Calculated properties

PBE+D3(BJ) run on CuSe (P4/nmm), -0.8% uniaxial strain along [110] finished: minimum optical phonon frequency ω_min at the Γ point (imaginary modes negative) = 111.4 cm^-1
PET-OMat-S (machine-learned potential) run on Au5Sr (P6/mmm) finished: minimum optical phonon frequency ω_min at the Γ point (imaginary modes negative) = 37.38 cm^-1
PBE run on orthorhombic perovskite barium metatitanate (remark: doubtful) finished: minimum optical phonon frequency ω_min at the Γ point (imaginary modes negative) = -61.60 cm^-1
PBEsol run on NbVAg2O6 (Fm-3m) finished: minimum optical phonon frequency ω_min at the Γ point (imaginary modes negative) = -325.3 cm^-1
PBEsol run on Sr2GaVO6 (Fm-3m) finished: minimum optical phonon frequency ω_min at the Γ point (imaginary modes negative) = -27.25 cm^-1, average high-frequency dielectric constant = 6.343, directionally averaged long-wavelength refractive index = 2.519, double refraction (n_e − n_o) = 0.000
PET-MAD-S 1.6 (machine-learned potential) run on Ba2SrPbO (P4/mmm), +1.2% biaxial strain in the (001) plane finished: minimum optical phonon frequency ω_min at the Γ point (imaginary modes negative) = 49.97 cm^-1
EAM (force field) run on NiPtCo6Fe6 (P4mm) finished: minimum optical phonon frequency ω_min at the Γ point (imaginary modes negative) = 56.22 cm^-1
MACE-MPA-0+D3(BJ) (machine-learned potential) run on TiZrS4 (P-3m1) finished: minimum optical phonon frequency ω_min at the Γ point (imaginary modes negative) = 26.84 cm^-1